## Ce3Pb5Sn2 [Cmmm]
DFT-r2SCAN results
Pb 6p orbital occupancy per atom: 2.3
occupied Pb 6p band center relative to the Fermi level: -2.24 eV
Sn 5s orbital occupancy per atom: 1.4
occupied Sn 5s band center relative to the Fermi level: -7.06 eV
Sn 5p orbital occupancy per atom: 2.6
occupied Sn 5p band center relative to the Fermi level: -2.07 eV

## Ca5Ge2Te2 [Cmce]
r2SCAN+rVV10 results
Te 5p orbital occupancy per atom: 5.3
band center ε_5p − E_VBM of occupied Te states: -2.87 eV